DFT results

thulium iron boride TmFe2B2 (space group I4/mmm) | r²SCAN | lightness (L*): 78 | a* value: -2 | CIELAB b*: 4 | CIELAB chroma C*: 4